An O atom (bonded to 2 In, 1 Ga and 1 Zn; 2.89 Å from the defect) at interstitial H (charge -1; as H on metal; nearest metals Zn at 1.5 Å, Ga at 2.5 Å, Ga at 2.7 Å, In at 2.9 Å and Ga at 3.0 Å) in a-InGaZnO₄ cooled at a rate of 3 × 10¹² K/s was studied in DFT (r2SCAN) (remark: not checked against measurements; a learned potential made the glass; usually not the lowest form at this charge; includes a lasting rearrangement of the glass; without the cell's charged background, about 0.2 eV higher per unit of positive charge; with the core hole its sign may differ), where its initial-state ΔBE(O 1s) vs. the O mean in the defect-free film equals -0.04 eV and its ΔE_B(O 1s, initial state) with respect to the same site in the defect-free cell equals -0.10 eV.